Calculated properties

Within HSE06, rhombohedral MgLa2SnO6 [R-3] is found to have a computed band gap of 5.97 eV.

Within r2SCAN, orthorhombic PbMg4S3Se2 [Imm2] (cell parameters taken from PbCd4S3Se2) is found to have a m_e* of 1.38 m₀.